Calculated properties

Compound  Symmetry  Theory  Cell volume per atom [A^3/atom]
KMnCl3  #62  r²SCAN+U+rVV10  24.3